Computed values

compound	space group	system	functional	remark	result
AgNiO2	C2/c	-	PBEsol+DMFT	-	theoretical E_gap 0.00 eV
NbNi6V	Pmm2	-	GGA-PBEsol	-	atomic volume 11.3 Å³ per atom
Co3Fe5	Im-3m	-	PBEsol+DMFT	-	largest local d moment surviving at long times in the paramagnet 2.170 μ_B; largest unscreened (instantaneous) d-shell local moment 2.535 μ_B
AsScTe	P4/nmm	-	r²SCAN	-	electronic DOS in a window of about ±0.2 eV centered on the Fermi energy 0.329 states/eV per atom
AuCu2InS4	I-42m	neutral Vac_Cu defect, 32-atom cell, from the pure elements	HSE06	doubtful: it includes the strain energy of another functional's geometry	formation enthalpy 2.06 eV
Cs2AgIrCl6	Fm-3m	(110) surface, 14.2 Å film	PET-OMat-S (machine-learned potential)	-	surface formation energy 0.18 J/m^2
S5Se3Sn2Zr2	P3m1	P_S defect (site 4 of 5), 1 in 20	optB86b-vdW	-	net magnetic moment of the simulation cell (spin only) 0.936 μ_B; maximum spin magnetic moment on a single atom 0.188 μ_B
Mo3S4Te4W	Cm	neutral W_Te defect (site 1 of 4), 24-atom cell, from the pure elements	rVV10	-	formation enthalpy 4.11 eV
Pt4SbSrZn	P-1	neutral Pt_i defect, 42-atom cell, from the pure elements	r²SCAN	-	formation enthalpy 2.32 eV
Ga5InP6	P-4m2	neutral Ga_P defect (site 2 of 3), 24-atom cell, from the pure elements	HSE06	doubtful: it includes the strain energy of another functional's geometry	formation enthalpy 2.49 eV
AlNiP(110) slab	F-43m	15.4 Å film	GGA-PBEsol	-	WF 4.44 eV
GaInS2(010) slab	P2_1/m	11.0 Å film	r2SCAN+D3(BJ)-ATM	-	CBM depth below vacuum 3.58 eV